DFT results

* trigonal C7 Ta8 Zr3 [P-3m1]: PBEsol theoretical density 12.52 g cm⁻³, energy above the lowest-energy combination of other phases 0 meV/atom, total DOS at the Fermi energy 0.21 per eV per atom
* rhombohedral As6 Co1 O24 Zr4 [R-3], gap: HSE06, wavelength: 589, thickness: 500: an independent-particle absorption spectrum (r²SCAN+U, shifted to HSE06's gap) calculated energy of the absorption threshold above the fundamental gap 0.89 eV, refractive index at 589 nm 1.75, birefringence at 589 nm 0.003
* tetragonal Ca1 O4 Rb2 Si1 [I-4], start: r²SCAN: G0W0 from r²SCAN G0W0-corrected r2SCAN minimum direct band gap 6.35 eV, direct QP gap minus fundamental QP gap (G_0W_0 from r2SCAN) 0.00 eV
* monoclinic Bi1 F5 O3 Zn3 [P2$_{1}$/m]: G0W0 from r²SCAN calculated QP gap at the G0W0 level 2.48 eV
* triclinic Ba7 Ca8 O32 Pd1 [P1], spin polarization neglected: PBE0 calculated electronic band gap 3.0 eV
* NbGaGe [Cmcm], (010) surface: r2SCAN surface energy γ 1.2 J/m2
* hexagonal C5 Mo3 Zr2 [P6$_{3}$/mmc]: r2SCAN cell volume per atom 11 Å^3/atom
* monoclinic Ge1 Pt1 Se4 [P2/m]: r²SCAN+D4 magnetic moment per atom 0.0 Bohr magnetons per atom
* orthorhombic N1 Pt2 Y4 [Pbam]: r2SCAN magnetic moment per atom 0.0 Bohr magnetons per atom
* monoclinic As1 F1 O2 [Cc]: r²SCAN+rVV10 cell volume per atom 10 Å^3/atom
* orthorhombic Ni1 Sm1 Sn1 [Pnma]: r2SCAN theoretical density 8.61 g cm⁻³, energy above the lowest-energy combination of other phases -38 meV/atom, total DOS at the Fermi energy 0.68 per eV per atom
* trigonal Hf11 Ir3 Mn2 Os8 [P-3m1]: r2SCAN theoretical density 17.17 g cm⁻³, energy above the lowest-energy combination of other phases 64 meV/atom, crystal binding energy relative to isolated atoms 7.50 eV per atom, total DOS at the Fermi energy 0.15 per eV per atom
* K4Li2Ba3Mg3H18 [P-3m1]: r2SCAN theoretical density 2.51 g cm⁻³, energy above the lowest-energy combination of other phases 56 meV/atom, crystal binding energy relative to isolated atoms 2.42 eV per atom
* trigonal Cs2 N2 O2 Sc3 (0001) surface [P-3m1]: r²SCAN+rVV10 surface energy γ 0.1 J/m2
* trigonal Cu1 N1 Na2 [P-3m1]: HSE06 calculated electronic band gap 1.0 eV
* gurimite (barium orthovanadate), neutral vacancy on the O sublattice, O-rich chemical potentials: r²SCAN+U ΔE$_{f}$ 5.5 eV
* tetragonal Ca1 Ge2 Os2 [I4/mmm]: PBEsol theoretical density 10.57 g cm⁻³, energy above the lowest-energy combination of other phases 94 meV/atom, total DOS at the Fermi energy 0.60 per eV per atom
* SrSn2Se5 [Pbam]: the study of doping limits (r²SCAN+rVV10, against HSE06's band edges) p-type doping limit relative to the valence band maximum 0.58 eV
* orthorhombic Ba1 Ca1 O4 Si1 [Pnma]: r2SCAN theoretical density 4.59 g cm⁻³, energy above the lowest-energy combination of other phases 33 meV/atom, crystal binding energy relative to isolated atoms 6.15 eV per atom
* tetragonal Be7 Hg32 Pb1 Se40 [P-4], spin polarization neglected: r²SCAN+rVV10 theoretical density 7.72 g cm⁻³, crystal binding energy relative to isolated atoms 2.36 eV per atom
* orthorhombic Sb1 Te2 Zn3 (130) surface [Cmc2$_{1}$]: r²SCAN+rVV10 vacuum work function 5.2 eV
* monoclinic Nb11 Ru1 Si24 [C2]: r2SCAN ΔH$_{f}$ -0.4 eV per atom
* hexagonal As1 B5 Hf2 N4 Zr6 [P6$_{3}$/mmc]: r2SCAN theoretical density 8.09 g cm⁻³, energy above the lowest-energy combination of other phases 122 meV/atom, crystal binding energy relative to isolated atoms 6.91 eV per atom, total DOS at the Fermi energy 0.19 per eV per atom
* monoclinic Be13 C5 N2 [C2]: r²SCANh calculated smallest direct band-gap energy E$_{g}$,dir 2.43 eV, theoretical density 2.54 g cm⁻³, energy above the lowest-energy combination of other phases 31 meV/atom